DFT results

Compound, Symmetry, System, Theory, Remark, Result, experiment
tetragonal ZrTa2WC4, I-4m2, -, hybrid DFT (HSE06), doubtful: it includes the strain energy of another functional's geometry, formation energy -0.56 eV per atom, -
Ni12AlSi3, P4/mmm, -, DFT (r2SCAN), -, density of states within about 0.4 eV of the Fermi level 0.726 states/eV per atom, -
V2AlC MAX phase, -, -, mBEEF, -, density of states within about 0.4 eV of the Fermi level 0.541 states/eV per atom, -
LaY5Ir2O14, C2/m, -, SevenNet-0 (machine-learned potential), doubtful: the cell and its end members may not have kept one structure, energy of mixing from La3IrO7 and Y3IrO7 in the Cmcm structure -13.36 meV/atom, -
cubic TiAuAl, F-43m, -, WC, -, electron effective mass 0.59 electron masses, -
tetragonal Ag7Cu, I4/mmm, "neutral copper vacancy (V_Cu), supercell size: 32 atoms", r2SCAN+rVV10, -, density of states within about 0.4 eV of the Fermi level 0.265 states/eV per atom, -
rhombohedral Ru, R-3m, -, r2SCAN+SOC, -, theoretical band gap 0.00 eV, "Ru (phase not stated): band gap = 0 eV (a metal, no gap)"
orthorhombic Nb2CuSi2, Immm, -, PET-OMAD-S (machine-learned potential), -, shear modulus (Hill average) 92.48 GPa; Young's modulus (Hill average) 235.8 GPa; Poisson's ratio (Hill average) 0.275; longitudinal speed of sound in a polycrystal 6.490 km/s; transverse speed of sound in a polycrystal 3.618 km/s; elastic Debye temperature 493.4 K, -
Ag2HgGeSe3Te, Cm, "Cd substituting for Ag, 1 in 8", DFT (r2SCAN), -, lattice constant a 8.681 Å; lattice constant b 8.632 Å; lattice constant c 7.353 Å; mean distance from the doped site to its 4 nearest neighbours 2.710 Å; change in volume per atom 1.045 %, -
WRh3, P63/mmc, "(10-10) surface, 4.7 Å film", DFT (r2SCAN), -, mean distance to the nearest neighbour 2.571 Å; distance between the film's outermost nuclei 2.986 Å; shortest distance between two atoms 2.549 Å, -
monoclinic Fe2Cu4Al5In3, C2, -, DFT (r2SCAN), doubtful, energy of mixing from FeCu2Al4 and FeCu2In4 in the I4/mmm structure 44.31 meV/atom, -
tetragonal CuHg2BSe4, I-4, "cadmium replacing copper (Cd_Cu), site fraction 1/5", BEEF-vdW, -, substitution energy -0.26 eV, -
monoclinic Rb2Te5, C2/m, "(110) facet, thickness t = 13.5 Å", rMS-RPBEl, -, ionization energy 3.54 eV, -
monoclinic Mg3Sn2ZnO6, Pm, "fluorine replacing oxygen (F_O) (next to 1 Mg and 3 Sn), site fraction 1/24", HSE06+D3(BJ), doubtful: it includes the strain energy of another functional's geometry, substitution energy 0.26 eV, -
Cr3Si-type Mo3Sn, -, "arsenic replacing tin (As_Sn), 12.5% As doping", WC, -, density of states within about 0.4 eV of the Fermi level 0.588 states/eV per atom, -
HfTi7C2N2, Pmm2, "Si substituting for C (site 2 of 2), 1 in 8", DFT (r2SCAN), -, lattice constant a 3.144 Å; lattice constant b 7.057 Å; lattice constant c 7.244 Å; mean distance from the doped site to its 6 nearest neighbours 2.350 Å; change in volume per atom 2.386 %, -
monoclinic Ba3Pd2Cu2, C2/m, -, DFT (r2SCAN), -, lattice constant a 11.74 Å; lattice constant b 4.437 Å; lattice constant c 8.352 Å; density 6.296 g/cm³; mean distance to the nearest neighbour 2.856 Å; β of the conventional cell 114.3 °, -
MgZnTe2, Pna21, "(010) surface, 4.4 Å film", DFT (r2SCAN), -, electron affinity 2.69 eV, -
YCu2O4, C2/c, "P substituting for O, 1 in 16", DFT (r2SCAN), -, lattice constant a 8.062 Å; lattice constant b 9.689 Å; lattice constant c 5.770 Å; mean distance from the doped site to its 2 nearest neighbours 1.860 Å; change in volume per atom 6.287 %, -
rhombohedral BaSrPtZn, R3m, "calcium replacing strontium (Ca_Sr), site fraction 1/7", HSE12, -, density of states within about 0.4 eV of the Fermi level 0.538 states/eV per atom, -
hexagonal Sr5Mg, P-62m, "(10-10) facet, thickness t = 12.1 Å", DFT (r2SCAN), -, mean distance to the nearest neighbour 3.856 Å; distance between the film's outermost nuclei 10.82 Å; shortest distance between two atoms 3.709 Å, -
trigonal InSiS3, P-31m, "nanosheet, N = 2 layers", MS1, -, electron affinity 4.20 eV, -
KNa2VSe4, I-42m, "(100) surface, 7.5 Å film", hybrid DFT (HSE06), -, surface energy 0.14 J/m², -
tetragonal ScGeTaO6, P42nm, "(100) facet, thickness t = 4.6 Å", HSEsol, -, ionization energy 9.05 eV, -
cubic Y2PdGa, Fm-3m, "(110) facet, thickness t = 9.9 Å", DFT (r2SCAN), -, surface energy 1.01 J/m², -
MgHgCd2S4, Cm, -, hybrid DFT (HSE06), -, volume 24.9 Å³ per atom, -
V3W5, P4/mmm, -, DFT (PBEsol), -, lowest optical phonon at the zone centre (negative if imaginary) 59.73 cm⁻¹, -
Y2Cu2Ga, Cmmm, "(110) surface, 7.7 Å film", DFT (r2SCAN), -, mean distance to the nearest neighbour 2.641 Å; distance between the film's outermost nuclei 6.343 Å; shortest distance between two atoms 2.455 Å, -
tetragonal InGa3, I4/mmm, -, PET-OMat-S (machine-learned potential), -, volume 21.5 Å³ per atom, -
monoclinic K2TeSe3, P21/c, -, DFT (r2SCAN), -, volume 36.3 Å³ per atom, -
BeZnSeTe, R3m, -, hybrid DFT (HSE06), -, theoretical widest gap near the Fermi level 2.413 eV; theoretical gap between filled and empty levels 2.413 eV, -
hexagonal Zr3PdNiCuAl3, P-6, "neutral zirconium interstitial (Zr_i), 27-atom cell, chemical potentials of the pure elements", hybrid DFT (HSE06), doubtful: it includes the strain energy of another functional's geometry, formation energy 4.95 eV, -